La3Pt2Ge2 (No. 71) was studied in PBEsol, where its calculated electronic band gap equals 0.0 eV.
Within HSE06, Al4N2PAs (Cm) is found to have a calculated electronic band gap of 0.0 eV.